{"compound": "RhSi (rhodium silicide)", "space_group": "Pnma, no. 62", "system": "Mg in solid solution, rich limits from the elemental reference phases or the onset of spontaneous vacancy formation, neglecting secondary compound phases", "method": "optB86b-vdW on r²SCAN geometries", "remark": "not checked against measurements", "equilibrium activation energy of diffusion as an interstitial, from its most stable site (Rh-rich) [eV]": 3.53, "equilibrium activation energy of diffusion as an interstitial, from its most stable site (Si-rich) [eV]": 3.01}
{"compound": "beta-Si₃N₄ (0001) (clean surface)", "system": "C atom (in C12H9Co2O6; bonded to 3 H and C; one of 3 alike) of reacted dicobalt hexacarbonyl tert-butylacetylene (split into C12H9Co2O6 (on N and Si) and H (on N)), adsorbate coverage of 0.67 per nm²", "method": "r²SCAN on r²SCAN+rVV10 geometries", "remark": "the surface is metastable, as it has a lower form; other products may be lower", "Bader charge of C (ground state) [e]": 0.00, "Bader charge of C (with the core hole, counting its charge) [e]": -1.08, "adsorbate's gain of Bader electrons with the core hole (which overstates the charge transfer)": 0.15, "range of the initial-state C 1s shifts over the like atoms (highest less lowest) [eV]": 0.38}
{"compound": "amorphous InGaZnO4 (cooled at 3 K/ps)", "system": "Zn atom (bonded to 4 O; 3.83 Å from the defect) at an O vacancy (charge +2; the missing O was bonded to 3 Ga; nearest metals Ga at 1.6 Å, Ga at 2.1 Å, Ga at 2.7 Å, Ga at 2.7 Å and In at 3.2 Å)", "method": "r2SCAN", "remark": "not checked against measurements; a learned potential made the glass; includes a lasting rearrangement of the glass; without the cell's charged background, about 0.2 eV higher per unit of positive charge; with the core hole its sign may differ", "initial-state Zn 1s binding-energy shift (relative to its element's mean in the defect-free film) [eV]": -0.15, "initial-state Zn 1s binding-energy shift (relative to the same atom without the defect) [eV]": 0.03}
{"compound": "clean α-Al₂O₃(0001) surface", "system": "surface O atom (bonded to H and 3 Al; 0.1 Å below the adsorbate-free surface's top heavy atom) beside the adsorbed product of the step NH3 → NH2* + H* (NH3 dissociates at a bond to H), adsorbate coverage of 0.73 per nm²", "method": "r²SCAN+rVV10", "remark": "the product may have lower forms", "bond length O-H [Å]": 0.97, "shortest bond length O-Al [Å]": 1.88, "longest bond length O-Al [Å]": 2.04}
{"compound": "GaAlSb2", "space_group": "P-4m2", "system": "Cu on Ga's site, an ordered alloy", "method": "HSE06", "remark": "this method missed its lab check", "highest stable charge [e]": 0.00, "lowest stable charge [e]": -2}
{"compound": "amorphous In-Ga-O with In:Ga = 1:1", "system": "mean spectrum of 8 random O atoms, quenched, defect-free, sample ID 8, 1 eV broadening applied, energy calibrant: measured ZnO peak", "method": "r²SCAN with half a core hole", "remark": "not checked against measurements; a learned potential made the glass", "peak cross-section of the O K-edge absorption (1st of 2 peaks) [Mb]": 0.99, "peak cross-section of the O K-edge absorption (2nd of 2 peaks) [Mb]": 0.99}
{"compound": "gaseous Ru(cyclo[C(CH2)CHCHCHCH])(MeCp)", "method": "ωB97M-V//ωB97X-D3(BJ)", "ground-state spin multiplicity": 2}
{"compound": "reactant complex (RC) for the ligand-exchange reaction Hf(C₂H₅)Cl₃ + Zn(C₂H₅)₂ → Hf(C₂H₅)₂Cl₂ + Zn(C₂H₅)Cl in the gas phase", "system": "S = 0", "method": "ωB97M-V//ωB97X-D3(BJ)", "remark": "not checked against measurements", "enthalpy at 298 K relative to the separated reactants [kJ/mol]": -23.5}
{"compound": "reaction Hf(N(CH3)2)3(Cp)* + H* → Hf(N(CH3)2)3* + CpH* on Hf/N-terminated HfN(100)", "method": "harmonic transition-state theory on RPBE//rev-vdW-DF2", "remark": "the path may rise further; only an estimate, as no saddle converged", "log10 of the forward rate constant in s⁻¹ (200 °C, per site at unit coverages)": -17.6, "log10 of the forward rate constant in s⁻¹ (300 °C, per site at unit coverages)": -12.6, "log10 of the forward rate constant in s⁻¹ (400 °C, per site at unit coverages)": -9.0, "log10 of the backward rate constant in s⁻¹ (300 °C, per site at unit coverages)": -20.8}
{"compound": "o-hafnium oxide", "space_group": "Pca2₁, no. 29", "system": "silicon–carbon defect pair (Si_Hf–C_O), charge -1, spin 1/2, on the O site with 4 Hf at a mean 2.18 Å, about C1 symmetry, nucleus: Si with 3 O at 1.68 to 1.74 Å and 1 C at 1.86 Å, part of the defect, 1.86 Å from the atom with the most spin", "method": "DD-PBE0 on HSE06 geometries", "remark": "this charge is never the stable one; the electron may be partly the host's own", "net spin on the atom (in its Voronoi cell) [electrons]": 0.002}
{"compound": "bare TiSi₂ (001) substrate (C54 phase)", "system": "F atom (bonded to Ti, and to Ti of the surface; one of 2 alike) of intact adsorbed TiF4, adsorbate coverage of 0.64 per nm²", "method": "r²SCAN ΔSCF on r²SCAN+rVV10 geometries", "remark": "its lab check passed, but had no case like this; the thin slab distorts; the surface is metastable, as it has a lower form", "core-level F 1s binding energy (from the Fermi level, calibrated to one measured line) [eV]": 684.80}
{"compound": "clean Ge(001)-2×1", "system": "reaction H2O(g) → OH* + H* (dissociative adsorption; OH goes to the Ge atom and H to the Sn atom) at the two atoms of one dimer (bare Ge and bare Sn), 2.56 nm² cell", "method": "HSE06-D3(BJ)//r²SCAN+rVV10", "remark": "r2SCAN+rVV10 missed its lab check on barriers", "activation barrier (from the adsorbed state) [eV]": 1.34, "transition-state energy (relative to the separated reactants) [eV]": 0.74, "reverse barrier [eV]": 1.47}
{"compound": "Ge(100)-(2×1), with one OH and one H on each dimer, and every OH on the same side of the row", "system": "etch step (*Ge)2(*GeH)Ge(OH) + H2O(g) → (*Ge)2Ge(OH)2 + *GeH2 (H2O breaking the Ge-Ge dimer bond), at the Ge that starts bonded to O at 1.80, Ge at 2.44, Ge at 2.45 and Ge at 2.51 Å, whose 2.51 Å bond breaks, 1.28 nm² cell", "method": "rev-vdW-DF2//r²SCAN+rVV10", "remark": "not checked against measurements", "adsorption energy before reaction (negative if bound) [eV]": -0.67, "reaction energy (from the separated reactants to the product) [eV]": -0.14}
{"compound": "N on O's site with added H near the interface of amorphous HfO2 on amorphous InGa3Zn2O8", "system": "2.3 Å into the amorphous InGa3Zn2O8 from interface 1", "method": "r2SCAN", "remark": "one site in one model; includes a wider rearrangement of the stack; its depth differs with its charge; the passivant doesn't stay bonded at the defect; not checked against measurements", "binding energy (positive if bound) relative to interstitial H 4.9 Å into the amorphous InGa3Zn2O8 (Fermi level at the VBM of amorphous InGa3Zn2O8) [eV]": -0.55, "binding energy (positive if bound) relative to interstitial H 4.9 Å into the amorphous InGa3Zn2O8 (Fermi level at mid-gap of amorphous InGa3Zn2O8) [eV]": -0.46}
{"compound": "amorphous In-Ga-Zn-O (In:Ga:Zn = 2:1:3)", "system": "Zn atom (bonded to 4 O; to 5 O without the defect; 2.36 Å from the defect) at an O vacancy (charge +2; the missing O was bonded to 3 In and 1 Zn; nearest metals In at 2.2 Å, Zn at 2.4 Å, In at 2.4 Å, In at 2.5 Å and Zn at 2.8 Å)", "method": "r2SCAN", "remark": "not checked against measurements; a learned potential made the glass; without the cell's charged background, about 0.2 eV higher per unit of positive charge; with the core hole its sign may differ", "initial-state Zn 1s binding-energy shift (relative to its element's mean in the defect-free film) [eV]": 0.19, "initial-state Zn 1s binding-energy shift (relative to the same atom without the defect) [eV]": 0.39}
{"compound": "GaN (gallium nitride)", "system": "iron–calcium defect pair (Fe_Ga–Ca_Ga), charge +1, spin 5/2, about Cs symmetry, nucleus: Fe with 4 N at 1.83 to 1.94 Å, part of the defect and with the most spin", "method": "HSE06", "remark": "the ground state is unsure", "net spin on the atom (in its Voronoi cell) [electrons]": 3.674, "net s spin on the atom (in its PAW sphere) [electrons]": 0.019, "net p spin on the atom (in its PAW sphere) [electrons]": 0.075, "net d spin on the atom (in its PAW sphere) [electrons]": 3.502}